Simulation summary

| formula | system | method | product bond length r(Si–In) for the newly formed bond [Å] | product bond length r(Si–P) for the newly formed bond [Å] |
|---|---|---|---|---|
| pristine (110) facet of InP | reaction Si2H6(g) → SiH3* + SiH3* (dissociative adsorption; SiH3 goes to the In atom and SiH3 to the P atom) at two bonded surface atoms (bare In and bare P), simulation box cross-sectional area: 1.47 nm2 | r²SCAN+rVV10 | 2.58 | 2.23 |